r²SCAN run on BIn₄N₃Ti₈ (P3̄m1, #164) (remark: without scattering by electrons; metallic, and in good metals electrons carry most of the heat; the lattice part leaves out scattering by electrons, so may be too high) finished: BTE-calculated LTC along the a axis at room temperature using r2SCAN = 17.55 W/m·K, r2SCAN lattice thermal conductivity κL in the b direction at room temperature from the phonon Boltzmann equation = 17.55 W/m·K, lattice thermal conductivity κL in the c direction at room temperature from the phonon BTE with the r2SCAN functional = 7.54 W/m·K, isotopically pure average lattice thermal conductivity at room temperature (r2SCAN, BTE) = 14.85 W/m·K, largest eigenvalue of κ_lat (r2SCAN, phonon BTE, T = 300 K) = 17.55 W/m·K
strained cells' levels (r²SCAN, without spin-orbit coupling) run on InP finished: valence-band deformation potential = 1.9 eV